Calculated properties

monoclinic MgSc3GeN5 in Cm, no. 8 by r2SCAN meta-GGA -> net spin moment 0.00 Bohr magnetons per atom